Simulation summary

Q: What does r2SCAN+rVV10 give for a shorted capacitor of polar (Pca21) Hf0.5Zr0.5O2 (111) between Ir(111) electrodes (6 cation planes thick, ordered alloy, fcc Ir strained to fit the film, abrupt single-domain model, polarization counted from cubic fluorite, with 1 O removed for each outermost cation at its top interface, polarized toward the top interface, at the interface that the polarization points away from) (remark: not checked against measurements)?
A: The interfacial O–Ir contact density (O in the film, Ir in the electrode) is 8.8 per nm², the minimum O(film)–Ir(electrode) interatomic distance d_min is 1.98 Å, the average O(film)–Ir(electrode) contact distance is 2.16 Å, the interfacial Hf–Ir contact density (Hf in the film, Ir in the electrode) is 15.5 per nm², the minimum Hf(film)–Ir(electrode) interatomic distance d_min is 2.95 Å and the average Hf(film)–Ir(electrode) contact distance is 3.43 Å.